Calculated properties

r2SCAN gives the N_O-Sn_In complex in monoclinic IGZO (InGaZnO4) (P2/m, monoclinic) (with its cations ordered, on the In site with 6 O neighbours at a mean 2.19 Å and the O site with 1 Ga + 3 In neighbours at a mean 2.15 Å, net spin 1 μB at charge +1 and 0 μB at charge 0) (remark: the pair isn't bound at some charges) a mass-weighted displacement ΔQ between charge states +1 and 0 of 2.36 amu^½ Å and a maximum displacement of any atom between the q = +1 and q = 0 geometries of 0.13 Å. r2SCAN predicts that substitutional Cu on the B site in c-BN (net spin moment: 1 μB for charge -1, 0 μB for charge -2) has a mass-weighted displacement ΔQ between charge states -1 and -2 of 0.47 amu^½ Å and a maximum displacement of any atom between the q = -1 and q = -2 geometries of 0.04 Å.